Simulation summary

Formula; Functional; Remark; Result
CH3NHCH* on W(110); RPBE//rev-vdW-DF2; the same calculation in rev-vdW-DF2 missed its lab check; formation energy referenced to gas-phase CH4, NH3 and H2 1.94 eV
CH2CCH adspecies on the Si-terminated (011) surface of PtSi (cell axes b < a < c); optB88-vdW//rev-vdW-DF2; the same calculation in rev-vdW-DF2 missed its lab check; reaction energy of formation from gaseous CH4 and gaseous H2 3.59 eV